Relaxed structures from a DFT study of these cases:
- an S vacancy with added 2 F near the interface of amorphous HfO2 on monolayer MoS2
- an S vacancy near the interface of amorphous HfO2 on monolayer MoS2

They can include metastable forms and reference structures, such as a clean host or a free molecule. Learned potentials proposed many of the starting structures, and made any amorphous part.

A periodic cell (F2H8Hf46Mo16O96S31, charge -1, net moment 1 μB), relaxed in r2SCAN+rVV10:
199
Lattice="12.6898 0 0 0 10.9897 0 0 0 19.6023" pbc="T T T"
S 7.867 1.255 1.389
S 1.512 1.237 1.513
S 4.654 1.255 1.514
S 11.051 1.256 1.484
S 6.186 4.003 1.505
S 9.428 3.988 1.472
S 12.625 4.003 1.495
S 7.812 6.725 1.496
S 11.021 6.734 1.476
S 1.515 6.762 1.532
S 6.258 9.42 1.467
S 3.082 9.535 1.536
S 9.446 9.489 1.494
S 12.632 9.494 1.495
S 3.092 4.013 1.554
S 4.625 6.768 1.579
Mo 6.312 0.289 2.908
Mo 9.433 0.342 3.001
Mo 7.815 3.073 3.005
Mo 11.017 3.088 3.041
Mo 9.415 5.817 3.027
Mo 7.841 8.562 3.047
Mo 11.028 8.571 3.03
Mo 12.602 0.331 3.064
Mo 3.077 0.367 3.088
Mo 1.499 3.077 3.08
Mo 4.644 3.073 3.088
Mo 3.07 5.837 3.121
Mo 6.239 5.823 3.08
Mo 12.604 5.835 3.055
Mo 1.508 8.593 3.086
Mo 4.666 8.607 3.098
F 4.429 1.389 4.396
S 7.796 1.222 4.51
S 1.472 1.243 4.627
S 10.977 1.256 4.599
S 6.256 3.961 4.609
S 9.399 3.984 4.581
S 12.587 4.01 4.611
S 7.848 6.74 4.611
S 10.986 6.736 4.579
S 9.436 9.496 4.576
S 12.593 9.483 4.606
S 6.264 9.559 4.603
S 3.083 3.986 4.664
S 1.475 6.759 4.652
S 4.68 6.762 4.657
S 3.094 9.538 4.654
H 11.291 7.376 6.94
F 7.342 2.355 6.972
H 8.341 0.443 7.124
O 2.449 1.97 7.203
O 12.209 2.588 7.249
O 11.888 10.571 7.239
O 9.182 0.015 7.332
H 6.247 5.491 7.371
O 12.154 7.476 7.362
O 3.544 6.765 7.506
Hf 10.887 1.227 7.637
H 8.697 2.723 7.604
O 1.541 4.794 7.57
O 6.607 6.374 7.558
O 5.13 4.021 7.661
O 4.232 9.762 7.839
O 1.825 9.708 7.984
O 9.538 2.826 8.094
Hf 3.491 4.918 8.21
Hf 2.958 0.429 8.308
O 4.962 1.056 8.308
Hf 1.105 2.873 8.328
O 11.045 5.048 8.408
O 7.498 9.072 8.435
Hf 12.568 9.24 8.441
Hf 6.188 2.639 8.576
Hf 0.093 5.84 8.598
Hf 3.206 8.219 8.716
Hf 5.883 10.228 8.89
O 1.261 7.504 9.136
O 7.391 0.701 9.243
Hf 7.151 7.161 9.225
O 0.983 1.129 9.294
O 7.425 4.239 9.45
O 9.004 6.397 9.414
O 10.609 8.81 9.364
Hf 9.067 10.13 9.366
O 10.607 0.612 9.527
O 3.012 3.285 9.51
Hf 9.559 4.364 9.553
O 5.236 8.121 9.619
O 0.696 4.281 10
O 3.525 5.738 10.072
O 3.072 0.131 10.321
O 0.375 9.699 10.386
O 12.114 6.561 10.455
O 5.819 2.557 10.583
O 11.122 3.199 10.571
O 8.367 8.572 10.803
O 5.705 10.609 10.816
Hf 10.123 7.341 10.91
O 3.015 8.288 10.885
O 6.481 6.219 10.987
O 8.525 2.683 11.081
Hf 1.087 0.517 11.2
Hf 0.818 7.921 11.226
Hf 10.268 1.589 11.321
Hf 2.724 4.086 11.331
O 8.827 10.96 11.276
Hf 7.042 1.117 11.385
O 10.186 5.336 11.386
Hf 4.587 6.882 11.382
Hf 6.782 4.176 11.47
Hf 12.115 4.71 11.64
Hf 3.956 10.14 11.849
O 1.418 5.597 11.976
O 1.71 2.348 12.05
O 4.762 4.538 12.139
O 11.545 8.278 12.114
O 12 0.795 12.241
O 5.252 8.592 12.458
O 1.995 10.284 12.519
Hf 8.189 9.346 12.724
O 6.74 2.499 13.031
O 8.091 4.733 13.004
O 9.194 7.431 12.957
O 4.428 0.559 13.103
O 1.401 7.949 13.098
O 7.092 10.95 13.155
O 9.759 1.722 13.309
O 3.687 6.656 13.252
O 12.251 3.632 13.366
O 9.882 9.874 13.507
O 2.708 4.085 13.606
O 12.124 6.205 13.678
Hf 1.715 6.131 14.021
Hf 10.978 7.99 14.037
Hf 1.266 2.644 14.119
Hf 11.119 0.392 14.151
Hf 8.464 3.063 14.234
O 5.955 6.049 14.189
Hf 5.823 0.933 14.415
Hf 4.558 4.564 14.389
Hf 7.998 6.329 14.369
Hf 5.021 7.88 14.352
O 7.171 8.384 14.404
Hf 1.535 9.508 14.414
O 12.181 9.618 14.567
O 1.643 0.592 14.672
O 3.491 9.145 14.851
O 4.725 2.586 15.071
O 9.941 6.24 15.124
Hf 11.499 4.83 15.183
O 12.387 1.815 15.34
O 0.869 4.6 15.314
O 10.117 3.328 15.448
O 1.318 7.576 15.429
O 7.473 1.841 15.509
O 7.764 4.575 15.482
O 3.32 5.776 15.519
O 5.672 10.303 15.612
O 10.121 0.59 15.82
O 9.852 8.777 15.881
O 2.217 2.654 16.085
O 5.194 7.841 16.39
O 11.927 6.585 16.453
O 7.797 6.973 16.463
O 5.245 4.553 16.574
Hf 7.048 8.948 16.596
Hf 1.234 0.779 16.716
O 1.581 9.73 16.672
Hf 3.84 9.561 16.856
Hf 11.172 2.14 17.029
Hf 4.192 2.538 17.044
Hf 10.102 7.171 17.102
O 11.782 4.128 17.16
O 8.027 10.591 17.167
O 3.303 0.589 17.263
Hf 1.179 4.039 17.283
Hf 7.155 5.114 17.302
Hf 0.76 7.775 17.278
O 12.021 0.179 17.404
Hf 10.204 10.241 17.363
Hf 7.708 1.616 17.474
Hf 3.756 6.033 17.451
O 3.014 7.961 17.817
O 5.753 1.621 17.858
O 1.568 5.97 17.872
O 11.523 8.53 17.942
O 0.511 2.267 18.009
O 3.205 4.045 18.044
O 7.78 3.488 18.135
O 5.59 9.565 18.121
O 9.702 1.336 18.192
O 9.129 5.696 18.205
O 8.846 8.55 18.234
H 5.77 10.465 18.439
O 5.64 6.114 18.501
H 9.506 4.915 18.626
H 5.81 6.883 19.058
H 8.725 8.414 19.179

A periodic cell (F2H8Hf46Mo16O96S31, charge -3, net moment 1 μB), relaxed in r2SCAN+rVV10:
199
Lattice="12.6898 0 0 0 10.9897 0 0 0 19.6023" pbc="T T T"
S 7.823 1.324 1.337
S 4.609 1.304 1.37
S 6.205 9.479 1.42
S 1.487 1.296 1.546
S 11.011 1.334 1.482
S 6.083 4.03 1.516
S 9.383 4.056 1.458
S 12.575 4.065 1.494
S 1.461 6.828 1.513
S 4.565 6.833 1.545
S 7.762 6.778 1.461
S 10.974 6.795 1.465
S 3.024 9.649 1.547
S 9.404 9.561 1.463
S 12.587 9.568 1.487
S 3.051 4.046 1.572
Mo 6.224 0.378 2.815
Mo 9.371 0.419 2.967
Mo 7.765 3.123 2.967
Mo 10.96 3.161 3.042
Mo 6.181 5.901 3.05
Mo 9.358 5.884 3.011
Mo 12.557 5.899 3.048
Mo 7.782 8.624 2.997
Mo 10.981 8.635 3.009
Mo 12.533 0.387 3.066
Mo 3.152 0.527 3.097
Mo 4.555 2.97 3.091
Mo 1.435 3.149 3.089
Mo 3.023 5.916 3.098
Mo 1.442 8.646 3.073
Mo 4.629 8.675 3.053
S 7.692 1.283 4.466
S 9.363 9.561 4.52
S 6.201 9.662 4.543
S 1.422 1.308 4.623
S 10.898 1.32 4.604
S 6.172 3.993 4.567
S 9.322 4.049 4.56
S 12.528 4.083 4.614
S 1.437 6.819 4.644
S 4.633 6.841 4.621
S 7.784 6.814 4.582
S 10.931 6.806 4.564
S 12.542 9.539 4.593
S 3.068 9.632 4.623
F 4.222 1.531 4.697
S 3.031 4.06 4.661
H 8.954 10.281 6.626
H 11.451 7.389 6.771
F 7.366 2.499 6.962
O 2.446 1.987 7.256
O 12.188 2.553 7.285
H 6.249 5.484 7.327
O 11.958 10.617 7.278
O 12.209 7.488 7.366
O 9.193 10.858 7.363
Hf 10.822 1.217 7.541
O 3.551 6.737 7.541
H 8.698 2.753 7.58
O 1.522 4.774 7.603
O 6.61 6.349 7.575
O 5.133 4.007 7.709
O 4.255 9.752 7.864
O 1.853 9.7 8.022
O 9.528 2.823 8.108
Hf 3.48 4.885 8.216
Hf 2.979 0.431 8.313
O 4.985 1.052 8.312
Hf 1.075 2.855 8.357
O 11.065 5.033 8.427
O 7.513 9.034 8.447
Hf 12.592 9.253 8.449
Hf 6.222 2.628 8.568
Hf 0.101 5.848 8.6
Hf 3.229 8.206 8.731
Hf 5.916 10.229 8.873
Hf 7.157 7.125 9.233
O 1.282 7.493 9.168
O 7.409 0.697 9.262
O 1.011 1.115 9.33
O 9.026 6.39 9.421
O 10.636 8.806 9.391
Hf 9.075 10.106 9.373
O 10.547 0.639 9.471
O 3.012 3.271 9.544
O 7.439 4.253 9.476
Hf 9.571 4.351 9.56
O 5.251 8.087 9.633
O 0.709 4.276 10.033
O 3.534 5.718 10.09
O 3.101 0.125 10.333
O 0.394 9.691 10.407
O 12.124 6.552 10.468
O 5.842 2.545 10.589
O 11.136 3.194 10.584
O 8.381 8.554 10.82
O 5.73 10.582 10.808
Hf 10.138 7.332 10.919
O 3.035 8.278 10.902
O 6.5 6.208 11.017
O 8.54 2.67 11.083
Hf 1.117 0.505 11.219
Hf 0.831 7.911 11.237
Hf 10.28 1.571 11.298
Hf 2.731 4.084 11.341
O 8.843 10.945 11.292
Hf 7.055 1.101 11.384
O 10.198 5.328 11.401
Hf 4.603 6.863 11.389
Hf 6.795 4.16 11.482
Hf 12.126 4.706 11.652
Hf 3.982 10.123 11.847
O 1.425 5.598 11.996
O 1.726 2.334 12.077
O 11.561 8.265 12.128
O 12.007 0.779 12.224
O 4.777 4.524 12.153
O 5.277 8.579 12.467
O 2.027 10.268 12.534
Hf 8.201 9.332 12.733
O 6.76 2.482 13.041
O 8.111 4.716 13.013
O 9.211 7.417 12.971
O 4.458 0.542 13.102
O 1.418 7.941 13.111
O 7.106 10.935 13.163
O 9.777 1.715 13.3
O 3.703 6.649 13.263
O 12.269 3.628 13.379
O 9.893 9.862 13.514
O 2.718 4.084 13.622
O 12.139 6.2 13.702
Hf 1.728 6.126 14.039
Hf 11.13 0.386 14.143
Hf 1.281 2.639 14.133
Hf 10.989 7.981 14.052
Hf 8.479 3.044 14.243
O 5.972 6.04 14.19
Hf 5.843 0.916 14.428
Hf 4.571 4.56 14.405
Hf 8.015 6.312 14.379
Hf 5.04 7.874 14.361
O 7.191 8.366 14.415
Hf 1.548 9.497 14.426
O 12.196 9.615 14.559
O 1.659 0.582 14.676
O 3.498 9.122 14.863
O 4.73 2.567 15.066
O 9.959 6.223 15.138
Hf 11.513 4.817 15.202
O 12.399 1.801 15.337
O 0.885 4.592 15.332
O 10.134 3.311 15.45
O 1.308 7.569 15.443
O 7.494 1.819 15.519
O 7.776 4.558 15.483
O 3.333 5.777 15.529
O 5.681 10.268 15.598
O 10.139 0.569 15.813
O 9.886 8.751 15.879
O 2.225 2.642 16.091
O 5.205 7.817 16.397
O 5.259 4.542 16.549
O 11.941 6.554 16.49
O 7.815 6.951 16.466
Hf 7.056 8.918 16.618
Hf 1.247 0.765 16.721
O 1.591 9.718 16.678
Hf 3.852 9.546 16.865
Hf 11.187 2.119 17.034
Hf 4.203 2.524 17.044
Hf 10.119 7.155 17.121
O 8.043 10.568 17.137
O 3.317 0.574 17.247
O 11.795 4.104 17.167
Hf 1.193 4.024 17.302
Hf 7.176 5.092 17.314
Hf 0.775 7.761 17.302
O 12.037 0.16 17.393
Hf 10.218 10.225 17.367
Hf 7.719 1.586 17.495
Hf 3.772 6.021 17.468
O 5.763 1.599 17.822
O 3.017 7.947 17.808
O 1.587 5.954 17.875
O 11.536 8.522 17.94
O 0.519 2.245 18.003
O 3.222 4.034 18.033
O 7.809 3.461 18.112
O 5.598 9.547 18.107
O 9.72 1.297 18.18
O 9.138 5.674 18.197
O 8.855 8.539 18.226
O 5.654 6.058 18.488
H 5.772 10.418 18.498
H 9.497 4.945 18.721
H 8.732 8.443 19.179
H 5.782 6.595 19.281

A periodic cell (F2H8Hf46Mo16O96S31, charge -2), relaxed in r2SCAN+rVV10:
199
Lattice="12.6898 0 0 0 10.9897 0 0 0 19.6023" pbc="T T T"
S 8.002 1.358 1.329
S 11.198 1.362 1.423
S 9.567 4.087 1.436
S 11.159 6.82 1.438
S 6.392 9.512 1.435
S 9.587 9.574 1.422
S 1.67 1.343 1.5
S 4.782 1.364 1.507
S 0.083 4.105 1.464
S 6.301 4.083 1.518
S 7.927 6.8 1.479
S 1.663 6.866 1.518
S 0.098 9.591 1.453
S 3.234 9.647 1.535
S 3.247 4.104 1.57
S 4.769 6.865 1.589
Mo 6.454 0.401 2.838
Mo 9.575 0.436 2.921
Mo 0.039 0.43 3.018
Mo 7.967 3.152 2.963
Mo 11.156 3.184 2.999
Mo 0.051 5.933 3.028
Mo 9.551 5.913 2.996
Mo 7.981 8.656 3
Mo 11.169 8.67 2.974
Mo 3.225 0.488 3.099
Mo 4.771 3.133 3.123
Mo 1.625 3.182 3.067
Mo 3.204 5.943 3.12
Mo 6.369 5.906 3.086
Mo 1.647 8.701 3.066
Mo 4.822 8.708 3.083
S 7.945 1.305 4.446
S 11.089 1.343 4.547
F 4.389 1.56 4.531
S 9.54 4.072 4.541
S 11.119 6.846 4.534
S 9.578 9.6 4.508
S 1.574 1.341 4.598
S 6.418 4.026 4.613
S 0.016 4.108 4.586
S 7.988 6.844 4.588
S 1.599 6.868 4.635
S 0.029 9.588 4.567
S 3.242 9.638 4.646
S 6.413 9.696 4.564
S 3.199 4.096 4.665
S 4.817 6.867 4.656
F 7.121 1.967 6.877
H 11.314 7.388 6.855
H 8.267 0.46 7.118
O 2.393 1.98 7.244
H 9.307 3.376 7.23
O 12.099 2.576 7.277
O 11.821 10.57 7.262
O 9.082 10.956 7.315
H 6.199 5.473 7.372
O 12.125 7.469 7.375
O 3.52 6.697 7.547
Hf 10.767 1.197 7.582
O 1.484 4.765 7.599
O 6.595 6.339 7.561
O 5.137 3.97 7.715
O 4.19 9.753 7.858
O 9.359 2.847 8.043
O 1.79 9.707 8.005
Hf 3.458 4.833 8.218
Hf 2.94 0.444 8.336
Hf 1.009 2.847 8.346
O 4.932 1.052 8.387
O 10.977 5.013 8.42
Hf 12.54 9.235 8.441
Hf 6.286 2.594 8.539
O 7.448 9.027 8.461
Hf 0.034 5.818 8.603
Hf 3.164 8.19 8.706
Hf 5.84 10.209 8.897
O 1.218 7.48 9.14
Hf 7.104 7.115 9.24
O 7.371 0.648 9.278
O 0.932 1.105 9.318
O 8.971 6.376 9.442
O 10.574 8.812 9.388
Hf 9.008 10.106 9.361
O 10.49 0.659 9.484
O 2.936 3.239 9.539
O 7.382 4.256 9.483
Hf 9.509 4.347 9.61
O 5.186 8.078 9.622
O 0.625 4.261 10.008
O 3.49 5.672 10.088
O 3.027 0.117 10.349
O 0.33 9.676 10.395
O 12.071 6.543 10.462
O 5.819 2.513 10.566
O 11.075 3.182 10.603
O 8.323 8.543 10.822
O 5.667 10.567 10.83
Hf 10.086 7.334 10.923
O 2.968 8.262 10.874
O 6.423 6.192 11.016
O 8.497 2.655 11.063
Hf 1.052 0.491 11.213
Hf 0.778 7.901 11.228
Hf 10.23 1.557 11.33
Hf 2.693 4.051 11.349
O 8.801 10.924 11.295
Hf 7.005 1.078 11.392
O 10.151 5.327 11.414
Hf 4.533 6.861 11.372
Hf 6.72 4.137 11.484
Hf 12.077 4.692 11.662
Hf 3.914 10.114 11.865
O 1.376 5.558 11.988
O 1.664 2.314 12.074
O 11.511 8.252 12.134
O 11.953 0.756 12.245
O 4.716 4.46 12.16
O 5.194 8.56 12.471
O 1.951 10.242 12.53
Hf 8.148 9.312 12.737
O 6.709 2.458 13.037
O 8.052 4.692 13.007
O 9.155 7.401 12.971
O 4.387 0.529 13.117
O 1.365 7.911 13.102
O 3.642 6.611 13.241
O 7.047 10.91 13.169
O 9.713 1.688 13.316
O 12.209 3.6 13.383
O 9.839 9.837 13.524
O 2.659 4.053 13.63
O 12.083 6.17 13.689
Hf 1.672 6.096 14.031
Hf 1.221 2.611 14.136
Hf 10.934 7.956 14.056
Hf 11.073 0.356 14.162
Hf 8.42 3.027 14.248
O 5.911 6.002 14.188
Hf 5.786 0.891 14.433
Hf 4.514 4.52 14.403
Hf 7.953 6.29 14.372
Hf 4.97 7.828 14.357
O 7.119 8.34 14.408
Hf 1.491 9.47 14.424
O 12.138 9.585 14.577
O 1.598 0.554 14.681
O 3.447 9.104 14.859
O 4.675 2.539 15.077
O 9.896 6.2 15.132
Hf 11.455 4.794 15.197
O 12.341 1.778 15.348
O 0.827 4.569 15.334
O 1.264 7.543 15.436
O 7.432 1.801 15.523
O 10.075 3.29 15.456
O 7.716 4.537 15.483
O 3.286 5.763 15.517
O 5.625 10.267 15.628
O 10.077 0.548 15.829
O 9.808 8.736 15.89
O 2.166 2.616 16.098
O 5.149 7.799 16.392
O 11.88 6.549 16.462
O 7.751 6.928 16.463
O 5.197 4.513 16.56
Hf 7 8.898 16.614
Hf 1.189 0.74 16.726
O 1.538 9.693 16.68
Hf 3.799 9.524 16.865
Hf 11.128 2.099 17.04
Hf 4.145 2.5 17.052
Hf 10.056 7.135 17.113
O 11.734 4.09 17.171
O 7.981 10.547 17.165
O 3.259 0.551 17.266
Hf 1.13 4.001 17.303
Hf 7.114 5.071 17.309
Hf 0.715 7.741 17.29
O 11.979 0.136 17.404
Hf 10.157 10.203 17.385
Hf 7.664 1.568 17.493
Hf 3.709 5.998 17.457
O 2.966 7.923 17.816
O 5.709 1.593 17.856
O 1.521 5.936 17.875
O 11.477 8.495 17.945
O 0.459 2.225 18.013
O 3.157 4.012 18.04
O 7.761 3.445 18.117
O 5.543 9.503 18.129
O 9.666 1.28 18.194
O 9.079 5.66 18.202
O 8.79 8.509 18.238
O 5.587 6.038 18.491
H 5.729 10.377 18.505
H 9.452 4.904 18.673
H 5.719 6.676 19.205
H 8.644 8.348 19.178

A periodic cell (F2H8Hf46Mo16O96S31), relaxed in r2SCAN+rVV10:
199
Lattice="12.6898 0 0 0 10.9897 0 0 0 19.6023" pbc="T T T"
S 1.531 1.242 1.501
S 7.845 1.236 1.454
S 4.671 1.276 1.491
S 11.058 1.256 1.497
S 3.126 4.035 1.543
S 6.23 4.036 1.492
S 9.452 3.997 1.476
S 12.651 4.006 1.497
S 11.046 6.746 1.482
S 1.544 6.765 1.531
S 7.838 6.769 1.51
S 3.105 9.532 1.519
S 6.29 9.513 1.526
S 9.466 9.507 1.514
S 12.65 9.499 1.498
S 4.661 6.794 1.579
Mo 9.45 0.346 3.037
Mo 6.268 0.356 3.026
Mo 7.839 3.085 3.012
Mo 11.043 3.094 3.047
Mo 9.44 5.834 3.031
Mo 11.052 8.581 3.045
Mo 12.632 0.337 3.066
Mo 3.105 0.361 3.058
Mo 1.54 3.079 3.074
Mo 4.694 3.096 3.057
Mo 12.634 5.839 3.057
Mo 3.106 5.851 3.123
Mo 6.269 5.852 3.083
Mo 1.534 8.595 3.083
Mo 4.694 8.633 3.102
Mo 7.869 8.598 3.081
F 4.701 1.269 4.286
S 1.525 1.247 4.618
S 7.844 1.254 4.551
S 11.018 1.267 4.606
S 6.276 3.987 4.606
S 9.428 3.997 4.588
S 12.625 4.01 4.611
S 11.017 6.737 4.585
S 7.878 6.755 4.623
S 9.475 9.506 4.613
S 12.626 9.49 4.613
S 3.109 9.553 4.648
S 6.286 9.561 4.64
S 3.132 3.978 4.653
S 1.505 6.763 4.654
S 4.708 6.785 4.664
F 7.333 2.364 6.965
H 11.219 7.362 7.03
H 8.35 0.523 7.224
O 2.443 1.957 7.181
O 12.209 2.586 7.227
O 11.865 10.556 7.222
O 9.183 0.044 7.336
H 6.244 5.491 7.38
O 12.12 7.467 7.359
O 6.614 6.376 7.537
O 3.538 6.764 7.487
H 8.698 2.721 7.604
O 5.123 4.022 7.647
O 1.538 4.793 7.553
Hf 10.905 1.222 7.684
O 4.224 9.76 7.827
O 1.815 9.705 7.965
O 9.537 2.811 8.097
Hf 3.484 4.92 8.207
Hf 2.95 0.423 8.305
O 4.953 1.052 8.294
Hf 1.104 2.871 8.316
O 11.031 5.046 8.398
O 7.495 9.072 8.428
Hf 12.558 9.232 8.435
Hf 6.175 2.638 8.577
Hf 0.083 5.83 8.597
Hf 3.197 8.214 8.705
Hf 5.875 10.225 8.884
O 1.25 7.502 9.119
O 7.381 0.702 9.236
Hf 7.144 7.159 9.219
O 0.956 1.127 9.278
O 7.418 4.232 9.443
O 8.995 6.392 9.412
O 10.598 8.799 9.356
Hf 9.062 10.12 9.374
O 3.003 3.279 9.495
O 10.616 0.59 9.556
Hf 9.551 4.36 9.552
O 5.228 8.118 9.605
O 0.681 4.274 9.982
O 3.514 5.735 10.063
O 3.053 0.133 10.314
O 0.363 9.693 10.376
O 12.108 6.555 10.451
O 5.805 2.555 10.579
O 11.112 3.188 10.566
O 8.359 8.568 10.799
O 5.689 10.609 10.807
Hf 10.115 7.333 10.91
O 3.003 8.286 10.871
O 6.468 6.215 10.977
O 8.512 2.68 11.086
Hf 1.066 0.515 11.192
Hf 0.809 7.918 11.219
Hf 10.255 1.587 11.336
Hf 2.721 4.075 11.327
O 8.812 10.958 11.278
Hf 7.027 1.114 11.385
O 10.179 5.328 11.382
Hf 4.576 6.882 11.373
Hf 6.773 4.173 11.468
Hf 12.108 4.7 11.636
Hf 3.94 10.14 11.844
O 1.694 2.346 12.04
O 1.411 5.581 11.967
O 4.751 4.531 12.133
O 11.536 8.274 12.111
O 11.99 0.79 12.253
O 5.233 8.589 12.453
O 1.978 10.281 12.511
Hf 8.181 9.342 12.723
O 6.725 2.496 13.029
O 8.079 4.73 13.003
O 9.183 7.426 12.954
O 4.412 0.557 13.099
O 1.391 7.942 13.09
O 3.675 6.648 13.243
O 7.075 10.943 13.152
O 9.747 1.713 13.319
O 12.236 3.623 13.363
O 9.871 9.868 13.513
O 2.699 4.073 13.601
O 12.114 6.196 13.668
Hf 1.705 6.122 14.013
Hf 10.971 7.983 14.033
Hf 1.253 2.636 14.115
Hf 11.108 0.383 14.161
Hf 8.453 3.061 14.233
O 5.943 6.039 14.187
Hf 5.006 7.869 14.345
Hf 5.809 0.929 14.411
Hf 4.548 4.552 14.379
Hf 7.985 6.325 14.367
O 7.156 8.381 14.399
Hf 1.526 9.503 14.408
O 12.17 9.607 14.576
O 1.63 0.586 14.672
O 3.485 9.147 14.848
O 4.716 2.581 15.073
O 9.928 6.237 15.121
Hf 11.487 4.825 15.176
O 12.377 1.81 15.348
O 0.858 4.592 15.307
O 1.321 7.569 15.421
O 7.46 1.835 15.503
O 10.104 3.324 15.452
O 7.754 4.571 15.485
O 3.312 5.765 15.511
O 5.665 10.313 15.631
O 10.108 0.588 15.833
O 9.824 8.78 15.893
O 2.207 2.647 16.086
O 11.916 6.591 16.434
O 5.188 7.839 16.382
O 7.784 6.97 16.466
O 5.234 4.546 16.587
Hf 7.045 8.948 16.584
Hf 1.223 0.773 16.717
O 1.575 9.725 16.67
Hf 3.835 9.557 16.854
Hf 11.16 2.139 17.034
Hf 4.182 2.532 17.044
Hf 10.091 7.166 17.096
O 11.771 4.13 17.16
O 8.015 10.588 17.195
O 3.293 0.584 17.274
Hf 1.167 4.035 17.276
Hf 7.139 5.111 17.299
Hf 0.751 7.771 17.265
O 12.01 0.177 17.418
Hf 3.744 6.025 17.441
Hf 10.193 10.236 17.372
Hf 7.698 1.617 17.462
O 3.011 7.956 17.82
O 5.747 1.624 17.87
O 1.556 5.966 17.871
O 11.516 8.521 17.946
O 0.502 2.267 18.016
O 7.764 3.489 18.148
O 3.193 4.039 18.052
O 5.59 9.53 18.138
O 9.688 1.344 18.209
O 9.118 5.7 18.218
O 8.843 8.542 18.251
O 5.627 6.139 18.509
H 5.783 10.428 18.452
H 9.501 4.895 18.587
H 5.792 6.995 18.924
H 8.707 8.335 19.18
